According to PBE, ordered NaTa₀.₅Nb₀.₅O₃ in R3, rhombohedral (-1.5% biaxial strain in the (0001) plane) (remark: doubtful: the k-points may have missed a band edge, or a crossing of bands) has an electron effective mass of 2.64 m_e.
At the r2SCAN level, Sn2ZrTiO6 in Pmm2 (+1.5% uniaxial strain along [010]) (remark: doubtful) shows an electron effective mass of 1.48 m_e.
At the r2SCAN level, ordered Sn₀.₅Si₀.₅O₂ in P2₁, monoclinic (+1.2% uniaxial strain along [100]) shows a volume of 15 Å³/atom.
At the PBE+D3 level, Cd₅ZnS₆ in P3m1, trigonal shows a calculated smallest direct gap of 1.245 eV.
According to rigid-ion Morse (force field), SnSi₂O₆ in C222, orthorhombic (+2.4% uniaxial strain along [010]) has a volume of 17 Å³/atom.
According to PBE+D3, Sb₃B₅N₈ in P3m1, trigonal has a density of states within about 0.4 eV of the Fermi level of 0.101 states/eV per atom.
According to PBEsol, Sr₃MgPtO₆ in R3̄c, rhombohedral (remark: doubtful: it includes the strain energy of another functional's geometry) has a formation energy of -2.3 eV/atom.
According to PBEsol, LaRu₃As₂ in P6/mmm, hexagonal (+0.8% biaxial strain in the (0001) plane) has a strain normal to the (0001) plane of -0.688 %.
According to PBE, MnNbP2 in P-3m1 has a density of 6.030 g/cm³, a mean distance to the nearest neighbour of 2.395 Å, a lattice constant a of 3.317 Å, a lattice constant c of 6.064 Å and a mean distance from the Nb site to its 6 nearest neighbours of 2.547 Å.
According to PBEsol, Ta₄WVC₆ in P3m1, trigonal (remark: doubtful: it includes the strain energy of another functional's geometry) has a formation energy of -0.5 eV/atom.
According to PBE+D3(BJ), LaCuZn in Imm2, orthorhombic has a calculated band gap of 0.0 eV.
According to PBEsol, AgCuAl₂S₄ in I4̄, tetragonal has a formation energy of -0.8 eV/atom.
In experiments on CaTiO3 (Pnma), the electronic permittivity is 6 (300 K). In experiments on CaTiO3 (perovskite, Pnma), the refractive index is 2.34 (at 589 nm) and the size of the birefringence is 0.017 (at 589 nm). At the PBE+U level, calcium titanium trioxide (CaTiO₃) in P4mm, tetragonal shows a mean electronic relative permittivity of 5.091, a long-wavelength refractive index (mean over directions) of 2.256 and a birefringence (extraordinary less ordinary index) of -0.067.
According to PBE, CoNi₂Cu₃ in Pmmm, orthorhombic (-1% uniaxial strain along [010]) has a volume of 11 Å³/atom.
At the LAK level, Ba₄PbSn₅O₁₅ in P4/mmm, tetragonal (+4.5% shear strain between [100] and [001]) shows an electron effective mass of 0.24 m_e.
According to PBE, Ge3Si3N8 in C2 (-0.5% uniaxial strain along [100]) has an energy relative to the unstrained cell of 0.291 meV/atom and a uniaxial stress, positive in tension of -1.628 GPa.
At the PBE level, GaBP₂ in P4̄m2, tetragonal (at 5 GPa) shows a volume of 15 Å³/atom.
According to MACE-MPA-0 (machine-learned potential), NiCu in Pm-3m has a volume of 11 Å³/atom.
According to PBEsol, Au₂SiP₂ in Cmcm, orthorhombic has a density of states within about 0.2 eV of the Fermi level of 0.322 states/eV per atom.
According to r2SCAN, rocksalt strontium monotelluride has a volume of 38 Å³/atom.
At the PBE+D3(BJ) level, BiSbSeTe₂ in Cm, monoclinic shows a volume of 31 Å³/atom.
At the PBE+SOC level, Sc2InAlN4 in Cmmm shows a calculated smallest direct gap of 0.960 eV.
According to HSE06@PBE, LaBiS₃ in P3m1, trigonal has a calculated smallest direct gap of 2.284 eV.
At the PBEsol level, Al₅Co₃ in Im3̄m, cubic shows a lowest optical phonon at the zone centre (negative if imaginary) of -69.16 cm⁻¹.